At the DFT (r2SCAN) level, He hopping between interstitial positions in cubic tungsten (W) (Im-3m) (highest-energy TS for 3D migration, He neighbors: 3 W) shows a lower local-mode energy ħω_⊥ of helium transverse to the path (frozen host) of 76 meV and an energy ħω of the higher of the two He modes transverse to the diffusion path (frozen lattice) of 88 meV.